Calculated properties

- cyclo[CH(SiCl2)CHCHCHCH] adsorbed on Sc/Si-terminated ScSi(010) (axes c < a < b): rev-vdW-DF2 (remark: the program warned about an electronic state) nearest surface Sc distance from adsorbate Cl 2.57 Å, nearest surface Sc distance from adsorbate Si 2.74 Å, nearest surface Sc distance from adsorbate C 2.63 Å, maximum Cl-Si bond length within the adsorbate 2.30 Å, adsorbate Si–C bond length 1.96 Å, longest C-C bond length in the adsorbate 1.49 Å